KRbNaBiF₆ [F-43m] / TM / formation energy -2.71 eV per atom
CaNiSi₂ [R-3m] / MS1 / density of states within about 0.2 eV of the Fermi level 0.277 states/eV per atom / mean Fermi velocity 7.329 10⁵ m/s